DFT results

| Formula | Functional | Remark | ΔE_rxn (species adsorbed separately) [eV] |
|---|---|---|---|
| the reaction SiBrI3* → SiI3* + Br* on Si-terminated tetragonal MoSi2(112) | optB88-vdW//rev-vdW-DF2 | not checked against measurements | -1.60 |